Calculated properties

According to LDA, Ca8Ir (space group Fm-3m) (remark: doubtful: it includes the strain energy of another functional's geometry) has a formation energy from the elements of -0.10 eV/atom.

According to SCAN+rVV10, scandium bismuth phosphide (Sc6Bi2P) (space group P-62m) has a density of electronic states g(E) within roughly 0.2 eV on either side of the Fermi level of 1.135 states/eV per atom.

According to PBEsol+SOC, CrPt6In intermetallic (space group P4/mmm) has a magnetization M of 0.29 μB per atom.

According to HSE, manganese nickel sulfide (MnNi3S4) (space group P-43m) (on the lattice of ZnNi3S4) has a density of electronic states g(E) within roughly 0.2 eV on either side of the Fermi level of 0.326 states/eV per atom.

According to r2SCAN+D3(BJ), C20H16 (space group P-1) (remark: doubtful: the cell isn't fully relaxed) has an orientationally averaged effective hole mass (harmonic average) of 2.975 mₑ.

According to HSE, lanthanum iridium iron boride (LaIrFeB2) (space group I-4m2) (on the lattice of ScIrFeB2) has a calculated bandgap of 0.00 eV.

According to revTPSS, magnesium cadmium mercury sulfide (MgCd2HgS4) (space group I-42m) (+1.6% uniaxial strain along [100]) has an orientationally averaged effective hole mass (harmonic average) of 0.429 mₑ and a median optical transition energy of 5.645 eV.

According to optB88-vdW, NaHg2GaO4 (space group I-42m) (remark: doubtful: it relaxed to a cell whose proportions differ from the given one's by over 8%) has a cell volume per atom of 15.4 Å³ per atom.

At the AM05 level, TlLi2ICl2 (space group I-42m) (remark: doubtful: it includes the strain energy of another functional's geometry) shows a formation energy from the elements of -1.33 eV/atom.

According to GGA-PBEsol, RuCuAl2 intermetallic (space group P4/mmm) has a cell volume per atom of 13.1 Å³ per atom.

According to SevenNet-0 (machine-learned potential), silver hafnium fluoride (Ag3HfF7) (space group Cm) (-2.4% uniaxial strain along [100]) has a cell volume per atom of 15.8 Å³ per atom.

According to PET-OMat-S (machine-learned potential), Ti6ZrC2N5 (space group Cm) has a lowest ω_opt(Γ) (< 0 if imaginary) of 169.0 1/cm.

According to GGA-PBEsol, Nb9AsO25 (space group P4/n) (+3% uniaxial strain along [110], other dimensions held) has a calculated bandgap of 2.13 eV.

At the HSE level, Nb2MoO8 (space group Cmm2) shows a conduction-band effective mass of 1.41 mₑ.

According to r2SCAN+rVV10, magnesium metastannate (space group P4mm) has a conduction-band effective mass of 0.25 mₑ.

At the GGA-PBEsol level, zinc iridium fluoride (ZnIrF6) (space group P-31c) shows an elastic modulus C13 of 36.11 GPa, an elastic modulus C33 of 90.05 GPa, an elastic modulus C44 of 35.18 GPa, a largest atomic spin magnetic moment of 0.546 Bohr magnetons, a Poisson's ratio (Voigt–Reuss–Hill average) of 0.266 and a longitudinal wave speed c_L in a polycrystal of 3.465 km s⁻¹.

According to GGA-PBEsol, lithium titanium lead oxide (LiTiPb2O6) (space group R3) (remark: without LO-TO splitting) has a top zone-centre optical mode of 630 1/cm.

According to HSE12s, Hf5Sb4 (space group I4/m) (on the lattice of Hf5Bi4) has a density of electronic states g(E) within roughly 0.2 eV on either side of the Fermi level of 0.759 states/eV per atom.

At the HSE level, PbBa2O2S2 (space group P21/m) shows a calculated bandgap of 2.33 eV.

According to AM05+SOC, CeLi2In (space group Fm-3m) has a density of electronic states g(E) within roughly 0.4 eV on either side of the Fermi level of 2.179 states/eV per atom, a largest atomic spin magnetic moment of 0.775 Bohr magnetons and a largest single-atom μ_orb (magnitude) of 1.063 Bohr magnetons.

At the r²SCAN level, MgPb5Se3Te3 (space group P3m1) (-4.5% biaxial strain in the (11-20) plane, other dimensions held) shows an average in-plane stress (σ_xx + σ_yy)/2 (tensile > 0) of -6.364 GPa.

At the HSE level, TaMo2 intermetallic (space group Fd-3m) shows a density of electronic states g(E) within roughly 0.2 eV on either side of the Fermi level of 0.620 states/eV per atom.

At the MACE-MPA-0 (machine-learned potential) level, mercury manganese sulfide (HgMn6S7) (space group I-4m2) shows an isotropic shear modulus μ (Hill approximation) of 9.51 GPa, an isotropic Young's modulus in the Voigt–Reuss–Hill (VRH) scheme of 26.15 GPa, an elastic modulus C11 of 53.79 GPa, an elastic modulus C12 of 21.54 GPa, an elastic modulus C13 of 31.32 GPa and an elastic modulus C33 of 37.97 GPa.

At the EAM (force field) level, Fe7Ni3 intermetallic (space group C2/m) (remark: without LO-TO splitting) shows a top zone-centre optical mode of 428 1/cm.

According to GGA-PBEsol, W2CrMn (space group Fm-3m) (on the lattice of Nb2CrMn) has an elastic modulus C12 of 153.0 GPa, an elastic modulus C44 of 95.40 GPa, a largest atomic spin magnetic moment of 0.205 Bohr magnetons, a Poisson's ratio (Voigt–Reuss–Hill average) of 0.305, a longitudinal wave speed c_L in a polycrystal of 5.125 km s⁻¹ and an aggregate shear-wave velocity V_S of 2.713 km s⁻¹.

At the GGA-PBEsol level, radium molybdenum fluoride (RaMoF6) (space group R-3m) (+2% biaxial strain in the (11-20) plane, other dimensions held) shows a largest atomic spin magnetic moment of 1.678 Bohr magnetons, a strain energy of 2.783 meV/atom and an average in-plane stress (σ_xx + σ_yy)/2 (tensile > 0) of 1.973 GPa.

At the r²SCAN level, francium potassium manganese fluoride (FrKMnF5) (space group Pmmm) shows a formation energy from the elements of -3.01 eV/atom.

According to GW (G0W0@HSE06), CH2Br2 (space group C2/c) has a calculated bandgap of 7.59 eV.

At the r²SCAN level, Ti2Mn2Co2GaAl (space group P-4m2) (remark: doubtful) shows a density of electronic states g(E) within roughly 0.2 eV on either side of the Fermi level of 0.859 states/eV per atom, a spin polarization near the Fermi level of -32.19 %, an isotropic shear modulus μ (Hill approximation) of 56.18 GPa, an isotropic Young's modulus in the Voigt–Reuss–Hill (VRH) scheme of 146.5 GPa, an elastic modulus C11 of 229.4 GPa and an elastic modulus C12 of 31.87 GPa.

According to SOGGA, chromium manganese selenide (CrMnSe4) (space group C2/m) (remark: doubtful: it includes the strain energy of another functional's geometry) has a formation energy from the elements of -0.43 eV/atom.

At the GGA-PBEsol level, ordered Sc3Zr0.5Ti0.5 (space group Pmm2) shows a magnetization M of 0.16 μB per atom.

At the GGA-PBEsol level, HfIn2SiO7 (space group Cm) (+1.6% uniaxial strain along [001]) shows a cell volume per atom of 13.6 Å³ per atom.